RuAg (Cmmm); revPBE (remark: doubtful: it includes the strain energy of another functional's geometry); formation energy: 0.65 eV atom⁻¹